DFT results

- Sc$_3$ZrN in R$\bar{3}$m, no. 166: DFT-r2SCAN (remark: the magnetic order is undecided) largest atom-resolved magnetic moment 0.51 Bohr magnetons, saturation magnetization 0.00 T, magnitude of the spin polarization at the Fermi level 0.00 %, ferromagnetic stabilization energy relative to the lowest competing magnetic order 0.0 meV per magnetic atom
- Hf$_2$Ta$_4$Al$_7$ in R$\bar{3}$m, no. 166: DFT-r2SCAN (remark: the magnetic order is undecided) largest atom-resolved magnetic moment 0.14 Bohr magnetons, saturation magnetization 0.03 T, magnitude of the spin polarization at the Fermi level 11 %
- KAg$_3$GaTa$_3$O$_{12}$ in P2$_1$/m, no. 11: DFT-r2SCAN largest atom-resolved magnetic moment 0.40 Bohr magnetons, saturation magnetization 0.10 T, magnitude of the spin polarization at the Fermi level 100 %, ferromagnetic stabilization energy relative to the lowest competing magnetic order 5 meV per magnetic atom
- MgNbWO$_6$ in P2$_1$2$_1$2, no. 18: r²SCAN+U (remark: the magnetic order is undecided) largest atom-resolved magnetic moment 0.38 Bohr magnetons, saturation magnetization 0.11 T, ferromagnetic stabilization energy relative to the lowest competing magnetic order 0.0 meV per magnetic atom
- ZrNi$_4$In in F$\bar{4}$3m, no. 216: DFT-r2SCAN largest atom-resolved magnetic moment 0.08 Bohr magnetons, saturation magnetization 0.03 T, magnitude of the spin polarization at the Fermi level 19 %
- Th$_3$MnSi$_5$ in P$\bar{6}$2c, no. 190: DFT-r2SCAN largest atom-resolved magnetic moment 2.92 Bohr magnetons, saturation magnetization 0.00 T, magnitude of the spin polarization at the Fermi level 0.00 %, ferromagnetic stabilization energy relative to the lowest competing magnetic order -7 meV per magnetic atom
- Ti$_6$PdAu in Pm$\bar{3}$, no. 200: DFT-r2SCAN largest atom-resolved magnetic moment 0.31 Bohr magnetons, saturation magnetization 0.00 T, magnitude of the spin polarization at the Fermi level 0.00 %, ferromagnetic stabilization energy relative to the lowest competing magnetic order -7 meV per magnetic atom
- Fe$_2$RhBO$_6$ in P2$_1$/c, no. 14: r²SCAN+U largest atom-resolved magnetic moment 3.88 Bohr magnetons, saturation magnetization 0.00 T, ferromagnetic stabilization energy relative to the lowest competing magnetic order -135 meV per magnetic atom
- GdSc$_{22}$AlTe$_{12}$S$_{24}$ in Pmm2, no. 25: r²SCAN+rVV10 (remark: the magnetic order is undecided) largest atom-resolved magnetic moment 6.95 Bohr magnetons, saturation magnetization 0.05 T, ferromagnetic stabilization energy relative to the lowest competing magnetic order 0.0 meV per magnetic atom
- CrW$_2$N$_3$ in Cmcm, no. 63: DFT-r2SCAN (remark: the magnetic order is undecided) largest atom-resolved magnetic moment 2.94 Bohr magnetons, saturation magnetization 0.00 T, magnitude of the spin polarization at the Fermi level 0.00 %
- V4RuAu2 in I4/mmm: DFT-r2SCAN largest atom-resolved magnetic moment 1.19 Bohr magnetons, saturation magnetization 0.00 T, magnitude of the spin polarization at the Fermi level 0.00 %, ferromagnetic stabilization energy relative to the lowest competing magnetic order -44 meV per magnetic atom
- AuCrO2 in R-3m: DFT-r2SCAN largest atom-resolved magnetic moment 2.45 Bohr magnetons, saturation magnetization 0.00 T, ferromagnetic stabilization energy relative to the lowest competing magnetic order -6 meV per magnetic atom